Simulation summary

GaAlAu2Se2Te2, ultrathin sheet by HSE06+D3(BJ) (remark: doubtful) => ionization energy 5.95 eV
HfSe2, sheet, +1% biaxial strain in its plane by DFT-PBEsol => ionization energy 6.36 eV
GeBi2STe3, ultrathin sheet, +4.5% uniaxial strain in its plane, at right angles to a shortest lattice vector, other dimensions held by DFT-PBE (remark: doubtful: the k-points may have missed a band edge, or a crossing of bands) => ionization energy 5.36 eV
BSb, sheet by r2SCAN+rVV10 => ionization energy 4.67 eV
ZrSSe, ultrathin sheet, on the lattice of SnSSe by DFT-PBEsol => ionization energy 5.89 eV
Ge2SSe, ultrathin sheet, +2.4% biaxial strain in its plane by DFT-r2SCAN => ionization energy 4.88 eV
MgSc2Se4, sheet by DFT-PBE => ionization energy 5.67 eV
Bi2As2SeS3Te2, ultrathin sheet by DFT-PBE (remark: doubtful) => ionization energy 5.74 eV
Sc2SnTe4, ultrathin sheet by HSE03 => ionization energy 5.47 eV
GeO, ultrathin sheet by revPBE => ionization energy 5.51 eV
CdI2, ultrathin sheet by PBE+D3(BJ) => ionization energy 6.29 eV
Bi2SeTe2, ultrathin sheet by DFT (LDA) => ionization energy 5.54 eV
GaIn2Sb3S9, ultrathin sheet by DFT-PBE (remark: doubtful) => ionization energy 6.02 eV
GeBi2SeTe3, sheet by DFT-PBEsol (remark: doubtful) => ionization energy 4.57 eV
InGaTe2, sheet by DFT (LDA) (remark: doubtful) => ionization energy 5.50 eV
Hf3TiSe8, sheet, +1% uniaxial strain in its plane, at right angles to a shortest lattice vector by rev-vdW-DF2 => ionization energy 5.58 eV